Pd_Ta substitutional defect in amorphous Cu$_{50}$Ta$_{50}$, averaged over sites / PBEsol on r²SCAN geometries (remark: not checked against measurements; a learned potential made the glass; only 2 sites gave a value; sites were chosen for an easy hop of the host's atom) / defect-pair binding energy with a neighbouring V_Ta (positive: attractive, negative: repulsive) -0.16 eV / E$_{m}$ into a neighbouring V_Ta 0.63 eV
Hf on Ta's site in amorphous TaB2, mean over sites / PBEsol on r²SCAN geometries (remark: not checked against measurements; a learned potential made the glass; sites were chosen for an easy hop of the host's atom) / defect-pair binding energy with a neighbouring V_Ta (positive: attractive, negative: repulsive) 0.14 eV / E$_{m}$ into a neighbouring V_Ta 1.89 eV / Q − Q$_{self}$ for the vacancy hop, with Ta as the self-diffusing atom (barrier difference less binding) -0.21 eV
Y_Ta substitutional defect in amorphous Ta$_{40}$W$_{35}$Si$_{25}$, averaged over sites / PBEsol on r²SCAN geometries (remark: not checked against measurements; a learned potential made the glass; only 1 site gave a value; sites were chosen for an easy hop of the host's atom) / defect-pair binding energy with a neighbouring V_Ta (positive: attractive, negative: repulsive) 1.00 eV / E$_{m}$ into a neighbouring V_Ta 0.32 eV / Q − Q$_{self}$ for the vacancy hop, with Ta as the self-diffusing atom (barrier difference less binding) -2.02 eV
Hf on Ta's site in amorphous TaC, mean over sites / RPBE on r²SCAN geometries (remark: not checked against measurements; a learned potential made the glass; some hops don't start from their lowest state; sites were chosen for an easy hop of the host's atom) / defect-pair binding energy with a neighbouring V_Ta (positive: attractive, negative: repulsive) 0.26 eV / E$_{m}$ into a neighbouring V_Ta 1.05 eV / Q − Q$_{self}$ for the vacancy hop, with Ta as the self-diffusing atom (barrier difference less binding) -0.59 eV
Hf on Ta's site in amorphous Ta39Al14N47, mean over sites / RPBE on r²SCAN geometries (remark: not checked against measurements; a learned potential made the glass; sites were chosen for an easy hop of the host's atom) / defect-pair binding energy with a neighbouring V_Ta (positive: attractive, negative: repulsive) 0.12 eV / E$_{m}$ into a neighbouring V_Ta 1.05 eV / Q − Q$_{self}$ for the vacancy hop, with Ta as the self-diffusing atom (barrier difference less binding) -0.51 eV
Zr_Ta substitutional defect in amorphous Ta$_{39}$Al$_{14}$N$_{47}$, averaged over sites / PBEsol on r²SCAN geometries (remark: not checked against measurements; a learned potential made the glass; sites were chosen for an easy hop of the host's atom) / defect-pair binding energy with a neighbouring V_Ta (positive: attractive, negative: repulsive) 0.11 eV / E$_{m}$ into a neighbouring V_Ta 1.11 eV / Q − Q$_{self}$ for the vacancy hop, with Ta as the self-diffusing atom (barrier difference less binding) -0.51 eV
Rh on Ta's site in amorphous Ta39Al14N47, mean over sites / DFT (r2SCAN) (remark: not checked against measurements; a learned potential made the glass; only 1 site gave a value; sites were chosen for an easy hop of the host's atom) / defect-pair binding energy with a neighbouring V_Ta (positive: attractive, negative: repulsive) -0.42 eV / Q − Q$_{self}$ for the vacancy hop, with Ta as the self-diffusing atom (barrier difference less binding) 0.17 eV